Simulation summary

## AlTi2Nb2N5 (space group I4/mmm), spin-orbit: if heavy
anisotropic Eliashberg theory in r²SCAN results
anisotropic Migdal–Eliashberg critical temperature T_c (r²SCAN, SOC-corrected where applicable): 17.0 K

## Ti5Si3 (space group I4/mcm), spin-orbit: if heavy
anisotropic Eliashberg theory in r²SCAN results
anisotropic Migdal–Eliashberg critical temperature T_c (r²SCAN, SOC-corrected where applicable): 0.4 K

## fluorite-type NbH2 (space group Fm-3m), spin-orbit: if heavy
anisotropic Eliashberg theory in r²SCAN results
anisotropic Migdal–Eliashberg critical temperature T_c (r²SCAN, SOC-corrected where applicable): 1.4 K

## Mg6B2N (space group P-3m1), spin-orbit: if heavy
anisotropic Eliashberg theory in r²SCAN results
anisotropic Migdal–Eliashberg critical temperature T_c (r²SCAN, SOC-corrected where applicable): 13.5 K

## Ba4Al4Ge3Si (space group P63/mmc)
anisotropic Eliashberg theory in r²SCAN results
anisotropic Migdal–Eliashberg critical temperature T_c (r²SCAN, SOC-corrected where applicable): 5.8 K

## antiperovskite Ni3InN, spin-orbit: if heavy
anisotropic Eliashberg theory in r²SCAN results
anisotropic Migdal–Eliashberg critical temperature T_c (r²SCAN, SOC-corrected where applicable): 0.0 K

## Mg2ZrN2 (space group P-3m1)
anisotropic Eliashberg theory in r²SCAN results
anisotropic Migdal–Eliashberg critical temperature T_c (r²SCAN, SOC-corrected where applicable): 0.3 K

## Ti4Nb4C5N3 (space group R-3m), spin-orbit: if heavy
anisotropic Eliashberg theory in r²SCAN results
anisotropic Migdal–Eliashberg critical temperature T_c (r²SCAN, SOC-corrected where applicable): 9.6 K